- Hf$_{3}$ZrC (Pm-3m): GGA-PBEsol enthalpy of formation -0.29 eV atom⁻¹
- β-beryllium oxide, biaxially strained by +1.2% in the (001) plane: PBEsol on HSE06 bands + SOC orientation-averaged electron mobility at 300 K 425.1 cm²/Vs, mean electron mobility in the plane of strain at 300 K 407.2 cm²/Vs, cross-plane electron mobility (normal to the strained plane, 300 K) 460.9 cm²/Vs
- ditantalum silicide (P4/nmm): r2SCAN+SOC computed band gap 0.00 eV; vs measured: Ta2Si (I4/mcm): band gap = 0 eV (metallic, no gap)
- Cr$_{2}$Mn$_{3}$Al (P4/mmm), biaxially strained by +1.5% in the (001) plane: MACE-MPA-0 (machine-learned potential) E$_{strained}$ − E$_{unstrained}$ 4.979 meV per atom, ⟨σ$_{∥}$⟩ (tension positive) 4.444 GPa
- Sc$_{3}$VRu$_{4}$ (P4/mmm): HSE06 enthalpy of formation -0.69 eV atom⁻¹
- SrZnAg (P-6m2): GGA-PBEsol electrical resistivity at 300 K 14.5 micro-ohm cm
- HfTiZnGa (I-4m2): GGA-PBEsol lowest optical phonon frequency at Γ (imaginary shown as negative) 155.5 cm^-1, ρ$_{ph}$(300 K) in the ab plane 24.12 micro-ohm cm, e-ph resistivity at 300 K (I ∥ c) 68.30 micro-ohm cm, EPC constant λ 0.393, electron mean free path at 300 K 4.330 nm
- YScIn$_{2}$N$_{4}$ (P4mm): HISS computed minimum direct band gap 2.310 eV, harmonic mean of the directional hole effective masses 0.633 m_e, polycrystalline shear modulus in the Voigt-Reuss-Hill approximation 128.2 GPa, Young's modulus E in the Hill approximation 316.8 GPa, elastic stiffness constant C$_{11}$ 370.8 GPa, elastic stiffness constant C$_{12}$ 71.73 GPa